First-principles data

At the r2SCAN shifted to the HSE06 gap level, SrGaTaO5 (space group C2/c) shows a photon energy hν at the 1 per micron onset of direct absorption of 5.62 eV, a computed blueshift of the absorption onset from the bandgap of 0.37 eV, a photon energy hν at the 10 per micron onset of direct absorption of 6.03 eV, a linear absorption coefficient (direct transitions, 589 nm) of 0.00 per μm and an ideal solar cell efficiency η (thickness L = 0.5 μm, direct absorption) of 0.0 %. According to r2SCAN, Ca2Ni16In (space group R3m) has a magnetization of 0.39 T and a Fermi-level spin polarization of -71 %. At the r2SCAN level, BiGaO3 (space group Cm) shows a CBM effective mass of 0.40 mₑ. According to r2SCAN, Ba2Ir3AgSn4 (space group P-4m2) has a DOS at EF of 0.70 per eV per atom. According to r2SCAN+rVV10, C5H8LiNO4 (space group P1) has a compression modulus of 35 GPa. At the r2SCAN level, LaYS2F2 (space group P4mm) shows a V/N of 17.7 Å³ per atom. According to r2SCAN+SOC, Sr2Ti7O16 (space group R-3) has a spin-orbit-induced spin splitting in the valence band of 0.00 meV, a valence-band linear Rashba/Dresselhaus spin-splitting coefficient of 0.00 eV Å, a SOC-induced conduction-band spin splitting of 0.00 meV and a SOC-induced spin-splitting parameter α (conduction band) of 0.00 eV Å. According to r2SCAN shifted to the HSE06 gap, AgPbSbS3 (space group P21/c) has a RI (long-wavelength limit) of 3.29, an electronic dielectric constant of 10.9, a 589 nm refractive index of 4.03, a zero-frequency electronic birefringence Δn(0) of 0.136, a refractive-index anisotropy at 589 nm of 0.371 and a photon energy hν at the 1 per micron onset of direct absorption of 1.46 eV. According to r2SCAN+SOC, Rb2Ag2SnTe4 (space group Fmm2) has a spin-orbit-induced spin splitting in the valence band of 13 meV, a valence-band linear Rashba/Dresselhaus spin-splitting coefficient of 0.34 eV Å, a SOC-induced conduction-band spin splitting of 5 meV and a SOC-induced spin-splitting parameter α (conduction band) of 0.23 eV Å. At the r2SCAN+rVV10 level, Sn4BiSb5 (space group I4/mmm) shows a volume-normalized absorption cross section of a small nanosphere in water (400–700 nm) of 4.8 μm²/μm³ and a volume-normalized absorption cross section of a small nanosphere in water (700–1350 nm) of 1.5 μm²/μm³. According to r2SCAN, Pd4Se (space group P-421c) has a V/N of 15.8 Å³ per atom. At the r2SCAN level, MgZnW2N4 (space group P-3m1) shows a Bader volume averaged over Mg sites of 4.5 Å³, a Bader volume averaged over Zn sites of 8.6 Å³, a Bader volume averaged over W sites of 10.8 Å³ and a Bader volume averaged over N sites of 11.2 Å³.